First-principles data

formula	space group	case	functional	volume [Å³ per atom]
tetragonal TiRuCu	I4mm	-	MACE-MPA-0 (machine-learned potential)	14.1
orthorhombic Ge3SeTe2	Pmmn	+2.4% uniaxial strain along [100]	BEEF-vdW	28.4
tetragonal NiAu8	I4/mmm	-1% uniaxial strain along [100]	r²SCAN	16.8
triclinic ordered Ta1.5Nb0.5O3	P-1	+1.2% uniaxial strain along [100]	PBEsol	13.6